Calculated properties

formula & symmetry & system & functional & remark & calculated band gap Eg [eV] \\
\hline
RbHg2AlTe4 & I222 & - & DD-RSH-CAM & - & 2.21 \\
tetragonal MgTiNi(100) surface & P4/nmm & slab thickness = 6.0 Å & TM & - & 0.00 \\
monoclinic ScSbO4(001) surface & P21/c & slab thickness = 7.9 Å & HSE06 & - & 3.83 \\
tetragonal Hf4CrN4 & I4/m & - & PBEsol+DMFT & - & 0.00 \\
NiTa2S6 & C2/m & sheet, 2 layers & HSE06+D3(BJ) & doubtful & 0.34 \\
tetragonal Au4Cu4Ge & I4/mmm & - & HISS & - & 0.00 \\
orthorhombic ScZnSn(010) surface & Pnma & slab thickness = 6.4 Å & HSE06 & - & 0.00 \\
orthorhombic In3B2PAs4(010) surface & Imm2 & slab thickness = 7.6 Å & HSE06 & - & 0.00 \\
monoclinic LiTlZnSe2(010) surface & C2/m & slab thickness = 8.3 Å & PBEsol & - & 1.93 \\
cementite-type Cr3C & - & - & HSE12s & - & 0.00 \\
tetragonal Ag5Cu(110) surface & P4/mmm & slab thickness = 6.0 Å & HSE06 & - & 0.00 \\
tetragonal ScAg2Zn(110) surface & P4mm & slab thickness = 9.4 Å & LDA & - & 0.00 \\
orthorhombic BaHg2(110) surface & Imma & slab thickness = 6.5 Å & PBEsol & - & 0.00 \\
orthorhombic BaCaSi(100) surface & Pnma & slab thickness = 12.7 Å & HISS+SOC & doubtful: the gap is so narrow that the bands may be crossed or inverted & 0.12 \\
tetragonal MnRuSe2 & P-4m2 & free-standing 2D crystal, 1 layer thick & HSE06+D3(BJ) & doubtful & 0.00 \\
CrRuIrGa & - & film, in (110) orientation,, thickness of about 10 Å, with substitution of the outermost Cr by Mo & v2-sregTM & - & 0.00 \\